DFT results

| compound | symmetry | system | theory | remark | E_form [eV atom⁻¹] | measured |
|---|---|---|---|---|---|---|
| Hf6CN2 | P-31m, #162 | - | DFT-HSE06 | - | -1.11 | - |
| Ti3N4 | Pnma, #62 | - | DFT-HSE06 | - | -1.49 | - |
| CuZnS2O8 | C2/m, #12 | - | DFT-PBEsol | - | -1.30 | - |
| Hf3IrPdIn3 | P-6, #174 | - | SevenNet-l3i5 (machine-learned potential) | - | -0.55 | - |
| Ca4N2HBr | R-3m | - | PET-OMat-S+D3(BJ) (machine-learned potential) | - | -1.30 | - |
| KLaHf2O6 | Amm2, #38 | - | BLYP | doubtful: it includes the strain energy of another functional's geometry | -3.43 | - |
| Mg5In | Amm2, #38 | - | rMS-RPBEl | - | -0.05 | - |
| CrB-type VB | - | - | AM05 | doubtful: it includes the strain energy of another functional's geometry | -0.91 | formation enthalpy = -138.49 kJ/mol (298 K) |
| MgKCl3 | R-3, #148 | - | DFT-HSE06 | - | -2.01 | - |
| ZnSnO3 | R32, #155 | - | DFT (LDA) | - | -1.94 | - |
| HfAuB4 | P6/mmm, #191 | - | MS2 | - | -0.09 | - |
| RbNa2Bi | Pmmn, #59 | - | vdW-DF-cx | doubtful: it relaxed to a cell whose proportions differ from the given one's by over 8% | -0.44 | - |
| GaSe | F-43m, #216 | - | PBEsol+D3(BJ) | - | -0.11 | GaSe (phase not stated): formation enthalpy = -145 kJ/mol, or -0.7514 eV/atom (single crystal, 298.15 K, combustion and synthesis calorimetry) |
| NaHgPS4 | I-4, #82 | - | PET-MAD-S 1.6+D3(BJ) (machine-learned potential) | - | -0.61 | - |
| Ba2MgZnAs4 | I-4m2, #119 | - | DFT-HSE06 | doubtful: it includes the strain energy of another functional's geometry | -0.89 | - |
| Zr3Ni2Si3Ge | Cm, #8 | - | r²SCAN-L | doubtful: it includes the strain energy of another functional's geometry | -0.75 | - |
| Cu4CdHgSn2Se4Te4 | Amm2, #38 | - | DFT-PBEsol | - | -0.21 | - |
| BaAg2AlS4 | I-42m, #121 | - | PET-MAD-S 1.6 (machine-learned potential) | - | -1.14 | - |
| LiNiI4 | P2/m, #10 | - | r²SCAN-L | doubtful: it includes the strain energy of another functional's geometry | -0.68 | - |
| PtPdSi2 | P2_1/m, #11 | - | DFT-PBEsol | - | -0.70 | - |
| TaGeBi | P4/nmm, #129 | - | SCAN | doubtful: it includes the strain energy of another functional's geometry | 0.05 | - |
| Y3TiO6 | R3 | - | DFT (LDA) | doubtful: it includes the strain energy of another functional's geometry | -3.64 | - |
| MnFeCo2Pt6 | P2_1/m, #11 | - | DFT-r2SCAN | not the ground state | -0.31 | - |
| VTeS | P2/m, #10 | in the ferromagnetic phase | HSE06+D3(BJ) | - | -0.80 | - |
| ordered Mg0.25Cd0.75Te | Pc, #7 | - | DFT-r2SCAN | - | -0.69 | - |
| PbZrPI | R3m, #160 | - | MACE-MPA-0 (machine-learned potential) | doubtful: it relaxed to a cell whose proportions differ from the given one's by over 8% | -0.63 | - |
| Ce2MnIr2 | C2/m, #12 | - | PET-OMat-S (machine-learned potential) | - | -0.54 | - |
| W2N3Cl3 | Pm | - | DFT-HSE06 | doubtful: it includes the strain energy of another functional's geometry | -0.28 | - |
| InAsS2 | C2/m, #12 | - | DFT-HSE06 | doubtful: it includes the strain energy of another functional's geometry | -0.38 | - |
| Pb2YSbO6 | Fm-3m | - | BLYP | doubtful: it includes the strain energy of another functional's geometry | -1.80 | - |
| Cs4Cu2PBi | Amm2, #38 | - | MACE-MPA-0 (machine-learned potential) | - | -0.24 | - |
| Li4Pb2S5O | Cm, #8 | - | DFT-HSE06 | - | -0.85 | - |